r2SCAN meta-GGA gives Ga9 Ir2 La1 (space group P6/mmm) a formation enthalpy of -0.42 eV atom⁻¹. r2SCAN meta-GGA predicts that Mg2Cu3In3 (space group P63/mcm) has an atomic volume of 18.5 Å3/atom. r2SCAN meta-GGA predicts that Zr2Pd3Zn2 (space group C2/m) has an electric field gradient V_zz at Zr of 4.64 ×10²¹ V/m², a η of the EFG at Zr of 0.76, a magnitude of the Zr quadrupole coupling constant of 19.8 MHz, a highest nuclear quadrupole resonance frequency of zirconium of 5.44 MHz, an electric field gradient V_zz at Zn of -3.90 ×10²¹ V/m² and a η of the EFG at Zn of 0.13. r2SCAN meta-GGA predicts that Ag5 Mg2 Sn2 (space group Amm2) has a real permittivity ε′ at 633 nm of -17 and an imaginary dielectric function ε_2(633 nm) of 24. r2SCAN meta-GGA predicts that Sc6Au5Ga (space group Cmmm) has an imaginary part of the interband dielectric function at 3 eV of 9.4 and an imaginary part of the interband dielectric function at 5 eV of 8.2. r2SCAN meta-GGA gives La1 Si3 Y1 (space group Cmcm) a density of electronic states at ε_F of 0.39 per eV per atom. r2SCAN meta-GGA gives Ag2 Al1 Au1 F6 (space group C2/m) a number of electrons in occupied 4d states per Ag atom of 9.9, an occupied Ag 4d band center relative to the valence band maximum of -1.56 eV, a number of electrons in occupied 5d states per Au atom of 9.5, an occupied Au 5d band center relative to the valence band maximum of -2.37 eV, a number of electrons in occupied 3p states per Al atom of 0.5 and an occupied Al 3p band center relative to the valence band maximum of -5.49 eV. r2SCAN+U predicts that F10 Fr4 Mn3 (space group I4/mmm) has a largest sphere-integrated spin magnetisation of 4.32 μ_B. r2SCAN meta-GGA gives Ce1 N5 P1 Pu2 (space group I4/mcm) a magnetic moment per atom of 1.11 Bohr magnetons per atom. r2SCAN meta-GGA gives EuRu2Si2 (space group I4/mmm) (remark: metallic, and in good metals electrons carry most of the heat) a Pugh's ratio B/G of 1.48, a longitudinal speed of sound of 5.23 km s⁻¹, a sound velocity v_T (shear mode) of 3.12 km s⁻¹, an average sound velocity of 3.45 km s⁻¹, a Debye temperature (Θ_D) of 396 K and a κ_L,min of 0.95 W/m·K. r2SCAN meta-GGA gives Ce1 Cu1 Se2 (space group P21/c) a formation enthalpy of -1.48 eV atom⁻¹. r2SCAN meta-GGA gives Ag4 Au3 Sn2 (space group C2/m) an unscreened free-electron (Drude) plasma energy of 6.31 eV, a lowest unscreened intraband plasma energy over electric-field directions of 5.69 eV, a −ε_1/ε_2 at 633 nm of 1.5, a total solar absorptance of an opaque surface of 21 %, a visible light transmittance of a 10 nm film of 28 % and a bandwidth of hyperbolic dispersion of 0.00 eV. r2SCAN meta-GGA gives Hf4 In3 (space group P6/mmm) an absorption cross section per particle volume (C_abs/V) for a small sphere immersed in water, 400 to 700 nm of 15 μm²/μm³ and an absorption cross section per particle volume (C_abs/V) for a small sphere immersed in water, 700 to 1350 nm of 4.9 μm²/μm³. r2SCAN meta-GGA predicts that BaB5O7F3 (space group Cmc21) has a hole effective mass along the c axis of 2.2 m0 and a m_h* along a of 30 m0. r2SCAN meta-GGA predicts that Co7Al (space group Fm-3m) has a magnetic moment per atom of 1.46 Bohr magnetons per atom. Experimentally, MgO (Fm-3m) has a band gap of 7.7 eV (direct, optical). HSE06 hybrid DFT gives MgO (space group Ibam) a theoretical band gap E_g of 4.82 eV. r2SCAN+rVV10 shifted to the HSE06 gap gives LaNdCl6 (space group P-6) a n_∞ of 1.89, a high-frequency dielectric constant of 3.59, an optical constant n at 589 nm of 1.93, a birefringence Δn at long wavelengths of 0.037, an optical birefringence at 589 nm of 0.039 and a reciprocal dispersive power of 38. r2SCAN meta-GGA predicts that Cu1 Hf5 Zn4 (space group P4/mmm) has a formation enthalpy of -0.20 eV atom⁻¹. r2SCAN meta-GGA gives Am1 Fr2 O12 Te3 (space group R-3m) a ⟨V_Bader⟩(Fr) of 39.5 Å3, a ⟨V_Bader⟩(Am) of 15.7 Å3, a ⟨V_Bader⟩(Te) of 8.5 Å3 and a ⟨V_Bader⟩(O) of 14.6 Å3. r2SCAN meta-GGA predicts that Ba3 Ge4 In2 (space group C2/m) has an imaginary part of the interband dielectric function at 3 eV of 14 and an imaginary part of the interband dielectric function at 5 eV of 7.6. r2SCAN+U predicts that Mg1 Mn1 O2 (space group Fd-3m) has a formation enthalpy of -2.49 eV atom⁻¹. r2SCAN meta-GGA predicts that Al7 Ca2 Zn1 (space group P4mm) has a plasma frequency of 4.11 eV, an rms band velocity at the Fermi level of 7.55 ×10⁵ m/s, a ρ·λ of 24.2 ×10⁻¹⁶ Ω m², a smallest intraband plasma frequency of 2.14 eV, a maximum Drude plasma frequency of 4.80 eV and a resistivity scaling figure of merit ρλ for the best axis of 18.2 ×10⁻¹⁶ Ω m². r2SCAN meta-GGA gives La2Pd3CuSb4 (space group P-4m2) a spectral reflectance R(λ) at 450 nm of 49 %, a spectral reflectance R(λ) at 550 nm of 49 %, a spectral reflectance R(λ) at 633 nm of 49 % and a spectral reflectance R(λ) at 650 nm of 49 %. r2SCAN meta-GGA predicts that Au2 Mg3 Sc2 Zn1 (space group P-4m2) has a second-order elastic constant C11 of 149 GPa, a second-order elastic constant C12 of 26.0 GPa, a second-order elastic constant C13 of 69.1 GPa, a second-order elastic constant C33 of 98.1 GPa, a second-order elastic constant C44 of 65.2 GPa and a second-order elastic constant C66 of 20.1 GPa.